Simulation summary

optPBE-vdW predicts that a substitutional lead impurity at the tin site in niobium tin sulfide NbSn2S6 (C2/m) (1-in-12 replacement) (remark: doubtful: the cells may differ in a second way, such as a distortion that only some of them made, so their differences needn't come from the stated change) has a DOS near EF (about ±0.4 eV) of 0.259 states/eV per atom.
MACE-MPA-0 (machine-learned potential) gives Pb6Se5S (P-62m) a V/N of 30.0 A^3/atom.